{"compound": "ZnCo4O5", "space_group": "P-4m2, #115", "method": "r2SCAN+U", "maximum local magnetic moment [Bohr magnetons]": 2.45, "magnetization [T]": 0.00, "energy advantage of parallel spin alignment over the best alternative arrangement [meV per magnetic atom]": -81}
{"compound": "Li4Mg4Ge3", "space_group": "P-3m1, #164", "method": "DFT (r2SCAN)", "net magnetic moment μ [μB/atom]": 0.00}
{"compound": "GdCoGe", "space_group": "Pnma", "method": "DFT (r2SCAN)", "net magnetic moment μ [μB/atom]": 0.00}
{"compound": "TlCr3Se5", "space_group": "C2/m, #12", "method": "DFT (r2SCAN)", "ρ [g/cm^3]": 6.22, "formation energy with respect to competing phases [meV per atom]": -5, "cohesive energy of the solid [eV per atom]": 3.61}
{"compound": "YHfF7", "space_group": "P2_1, #4", "method": "hybrid DFT (HSE06)", "calculated VBM–CBM gap [eV]": 9.18}
{"compound": "Cs2Co2O5", "space_group": "Cmce", "method": "DFT (r2SCAN)", "maximum local magnetic moment [Bohr magnetons]": 2.64, "magnetization [T]": 0.00, "energy advantage of parallel spin alignment over the best alternative arrangement [meV per magnetic atom]": -585}
{"compound": "Li3FeF6", "space_group": "R3", "method": "r2SCAN+U", "calculated direct gap Eg^dir [eV]": 4.03}
{"compound": "V3N", "space_group": "I-42m, #121", "method": "DFT (r2SCAN)", "ρ [g/cm^3]": 6.58, "formation energy with respect to competing phases [meV per atom]": 358, "cohesive energy of the solid [eV per atom]": 5.17, "Fermi-level density of states [per eV per atom]": 0.88, "experimental value": "V3N (phase not stated): density 5.987 g/cm³ (X-ray density)"}
{"compound": "IrSi3P3", "space_group": "Cm", "method": "DD-r2SCANH with spin-orbit coupling", "DD-r2SCANH minimum direct gap minus fundamental gap [eV]": 0.60}
{"compound": "Lu2USc2Pt5", "space_group": "Cmcm", "method": "DFT (r2SCAN)", "formation energy [eV per atom]": -1.23}
{"compound": "NaHg2TiF6", "space_group": "P-1, #2", "method": "r2SCAN+U", "formation energy [eV per atom]": -2.71}
{"compound": "Tl5AuI4", "space_group": "P4/m, #83", "method": "r2SCAN+rVV10", "formation energy [eV per atom]": -0.50}